Within r2SCAN, Re2FeGe (I-4m2) is found to have a mass density of 15.07 g cm⁻³, an energy above the lowest-energy combination of other phases of 302 meV per atom, an atomization energy per atom of 5.63 eV per atom and a D(EF) of 0.70 per eV per atom.

Within r2SCAN, Co2Hf3In3 (Cmcm) is found to have a mass density of 10.66 g cm⁻³, an energy above the lowest-energy combination of other phases of 253 meV per atom, an atomization energy per atom of 4.56 eV per atom and a D(EF) of 0.70 per eV per atom.

Cu(CO)(HSO4) (P21/c) was studied in r2SCAN+rVV10, where its mass density equals 2.76 g cm⁻³, its energy above the lowest-energy combination of other phases equals 145 meV per atom and its atomization energy per atom equals 4.56 eV per atom.

Within r2SCAN+rVV10, Al2AuSc (Cmcm) is found to have a mass density of 6.95 g cm⁻³, an energy above the lowest-energy combination of other phases of 7 meV per atom, an atomization energy per atom of 4.54 eV per atom and a D(EF) of 0.31 per eV per atom.

Cu2GaTe3 (Cc) was studied in r2SCAN, where its mass density equals 6.07 g cm⁻³, its energy above the lowest-energy combination of other phases equals -3 meV per atom, its atomization energy per atom equals 3.17 eV per atom and its D(EF) equals 0.41 per eV per atom.

Within r2SCAN, CdZn2O3 (Cmc21) is found to have a mass density of 6.14 g cm⁻³, an energy above the lowest-energy combination of other phases of 24 meV per atom and an atomization energy per atom of 3.55 eV per atom.

Within r2SCAN, Sc4GeN3 (P63/mmc) is found to have a mass density of 4.59 g cm⁻³, an energy above the lowest-energy combination of other phases of 31 meV per atom, an atomization energy per atom of 6.11 eV per atom and a D(EF) of 0.14 per eV per atom.

La3Ni3Si (C2/m) was studied in r2SCAN, where its mass density equals 6.70 g cm⁻³, its energy above the lowest-energy combination of other phases equals 44 meV per atom, its atomization energy per atom equals 4.79 eV per atom and its D(EF) equals 0.79 per eV per atom.

Within r2SCAN, LaAuO2 (P63/mmc) is found to have a mass density of 7.88 g cm⁻³, an energy above the lowest-energy combination of other phases of 60 meV per atom and an atomization energy per atom of 5.61 eV per atom.

Within r2SCAN, MoNb7 (P-6m2) is found to have a mass density of 8.51 g cm⁻³, an energy above the lowest-energy combination of other phases of 373 meV per atom, an atomization energy per atom of 6.00 eV per atom and a D(EF) of 1.32 per eV per atom.

CaRuSi2 (P21/m) was studied in r2SCAN, where its mass density equals 4.54 g cm⁻³, its energy above the lowest-energy combination of other phases equals -21 meV per atom, its atomization energy per atom equals 5.12 eV per atom and its D(EF) equals 0.37 per eV per atom.

C2Pr2W (P4_2/mnm) was studied in r2SCAN, where its mass density equals 9.06 g cm⁻³, its energy above the lowest-energy combination of other phases equals -30 meV per atom and its D(EF) equals 0.52 per eV per atom.

Within r2SCAN+rVV10, RbClF (I4/mmm) is found to have a mass density of 3.22 g cm⁻³, an energy above the lowest-energy combination of other phases of -24 meV per atom and an atomization energy per atom of 3.05 eV per atom.

CaGeF6 (R-3) was studied in r2SCAN, where its mass density equals 3.31 g cm⁻³, its energy above the lowest-energy combination of other phases equals -39 meV per atom and its atomization energy per atom equals 4.68 eV per atom.

rocksalt-derived Mg2N3Nb (C2/m) was studied in r2SCAN, where its mass density equals 4.88 g cm⁻³, its energy above the lowest-energy combination of other phases equals 17 meV per atom and its atomization energy per atom equals 5.26 eV per atom.

Within r2SCAN, CuMg4 (C2/m) is found to have a mass density of 2.65 g cm⁻³, an energy above the lowest-energy combination of other phases of 54 meV per atom, an atomization energy per atom of 2.15 eV per atom and a D(EF) of 0.34 per eV per atom.